First-principles data

PBEsol+DMFT gives rock-salt TiN (Fm-3m) a calculated band-gap energy of 0.0 eV. In experiments on it, the band gap is 0 eV (rock-salt (B1), a metal, no gap). LDA+U gives a neutral Fe vacancy in Ba3TiFe2O9 (P-3m1) (30-atom cell) (remark: doubtful: the moment doesn't fit the electron count, so bands are partly filled on this k-mesh) a net spin magnetic moment per cell of 9.875 Bohr magnetons and a highest spin moment of any atom of 2.851 Bohr magnetons.